Crystal  Symmetry  Method  Volume per atom [Å^3/atom]
orthorhombic Bi$_{2}$Li$_{8}$Po  Immm  DFT-r2SCAN  20.7
PrNdPm2N4  P2/m  DFT-r2SCAN  17.0
monoclinic B$_{2}$CS$_{3}$Zr$_{6}$  C2/m  DFT-r2SCAN  16.2
orthorhombic K$_{4}$O$_{9}$Si$_{3}$Sr  Ama2  DFT-r2SCAN  15.3
monoclinic F$_{6}$RbScTl$_{2}$  P2$_{1}$/c  DFT-r2SCAN  19.3
La2Sb2O7  P1  DFT-r2SCAN  15.1
NaCmMo2O8  I-4  DFT-r2SCAN  13.2
trigonal Th$_{2}$CmO$_{6}$  P$\bar{3}$m1  DFT-r2SCAN  14.2
orthorhombic CuHfNi  Cmmm  DFT-r2SCAN  14.3
tetragonal MgRh$_{4}$Y$_{5}$  P4/mmm  DFT-r2SCAN  21.5
tetragonal BaBi$_{2}$Ca$_{2}$O$_{7}$  I4/mmm  DFT-r2SCAN  16.0
orthorhombic BaCrNiS$_{3}$  Cmcm  DFT-r2SCAN  19.9